DFT results

1. CsVCl6 (F-43m): hybrid DFT (HSE06) V/N 35.5 Å³/atom
2. Ti<sub>3</sub>Zr<sub>2</sub>Ge<sub>4</sub> (P2<sub>1</sub>/c): DFT-PBEsol V/N 16.7 Å³/atom
3. InMnF<sub>6</sub> (R-3m): HISS V/N 12.0 Å³/atom
4. Ga<sub>2</sub>Al<sub>2</sub>ScN<sub>5</sub> (I-4m2), biaxially strained by -0.5% in the (001) plane: DFT-PBEsol V/N 11.5 Å³/atom
5. Al4SnGeTe2 (I-4), -1.2% uniaxial strain along [110]: DFT-PBEsol V/N 28.1 Å³/atom
6. SrSbAsO<sub>6</sub> (P-31m): DFT (r2SCAN) V/N 13.6 Å³/atom
7. Ga<sub>4</sub>AgCuPt<sub>2</sub> (Pm): hybrid DFT (HSE06) V/N 16.1 Å³/atom
8. Al<sub>3</sub>GaRh<sub>4</sub>La<sub>2</sub> (P-4m2): hybrid DFT (HSE06) V/N 18.7 Å³/atom
9. In<sub>4</sub>NPSb<sub>2</sub> (R3m), biaxially strained by -3% in the (0001) plane: MACE-MPA-0 (machine-learned potential) V/N 27.1 Å³/atom
10. TaRuPb<sub>2</sub>O<sub>6</sub> (P4/mmm): TPSS V/N 13.0 Å³/atom
11. Au<sub>3</sub>Sr<sub>4</sub>Sb (I4/mmm), biaxially strained by +2% in the (001) plane: PET-OMAD-S (machine-learned potential) V/N 28.6 Å³/atom
12. Sn<sub>2</sub>PbS<sub>3</sub> (P-3m1), uniaxial strain ε = -0.75% along [1-100]: DFT (r2SCAN) V/N 25.2 Å³/atom